First-principles data

Rh5NiMn6 (space group Immm) | r2SCAN meta-GGA | mean Bader basin volume (Mn) 10.5 Å³ | mean Bader basin volume (Ni) 13.5 Å³ | mean Bader basin volume (Rh) 17.4 Å³
SnHfSe4 (space group C2/m) | r²SCAN+rVV10 | mean Bader charge (Hf) 2.11 e | mean Bader charge (Sn) 1.38 e | mean Bader charge (Se) -0.87 e
PtPdSc2Sb2 (space group Pm) | r²SCAN shifted to the HSE06 gap | refractive index at long wavelengths 3.94 | electronic permittivity 15.5 | refractive index at 589 nm 4.63 | birefringence at long wavelengths 0.007 | birefringence at 589 nm 0.017 | onset of direct absorption at 1 per μm 1.39 eV
PtIn3 (space group Pnma) | r2SCAN meta-GGA | volume 21.6 Å³ per atom
YAg3Se3 (space group P-31m) | HSE06 hybrid DFT | calculated band gap 1.54 eV
La3RuPd2 (space group Cmmm) | r2SCAN meta-GGA | absorption of a small sphere in water (400 to 700 nm) 16 μm²/μm³ | absorption of a small sphere in water (700 to 1350 nm) 5.1 μm²/μm³
Sr4Pd2Ga3 (space group C2/m) | r2SCAN meta-GGA | states at the Fermi level 0.47 per eV per atom
GaZn2Y3 (space group P4/mmm) | r2SCAN meta-GGA | colour CIELAB (L*) 78 | colour CIELAB (a*) 0.00 | colour CIELAB (b*) 0.00 | colour CIELAB (C*) 0.00
In4RuY (space group Pmma) | r2SCAN meta-GGA | colour CIELAB (L*) 79 | colour CIELAB (a*) 0.00 | colour CIELAB (b*) 4 | colour CIELAB (C*) 4
ZnRh2Ti (space group Fm-3m) | r2SCAN meta-GGA | calculated band gap 0.00 eV
InTl2CsCl6 (space group R-3) | r²SCAN+rVV10 | distance to the next valence band 0.25 eV
CaAu2GeSe2S2 (space group C2) | r²SCAN+rVV10 | electron mass within layers 0.26 m_e | electron density of states mass 0.33 m_e | effective density of conduction states at 300 K 4.8e+18 per cm³ | distance to the next conduction band 1.33 eV | hole mass 0.60 m_e | hole mass within layers 0.65 m_e
Sr4FeRh2O9 (space group P321) | HSE06 hybrid DFT | sizes of the largest moments within atomic spheres (Fe) 3.99 μB | sizes of the largest moments within atomic spheres (Rh) 0.39 μB | sizes of the largest moments within atomic spheres (O) 0.15 μB
CuYCsBr6 (space group P1) | r²SCAN+U+rVV10 | net moment 0.11 μB per atom
BiSn2Zn (space group R3m) | r²SCAN+rVV10 | electrons per atom (filled shells, Bi 6s) 1.8 | band centre from the Fermi level (filled shells, Bi 6s) -10.87 eV | electrons per atom (filled shells, Bi 6p) 3.1 | band centre from the Fermi level (filled shells, Bi 6p) -2.87 eV
SnLa6Te5 (space group C2/m) | r²SCAN+rVV10 | plasma frequency 3.80 eV | rms Fermi velocity 5.93 ×10⁵ m/s | resistivity times mean free path 21.0 ×10⁻¹⁶ Ω m² | lowest plasma frequency 3.73 eV | highest plasma frequency 3.87 eV | resistivity times mean free path along best axis 20.5 ×10⁻¹⁶ Ω m²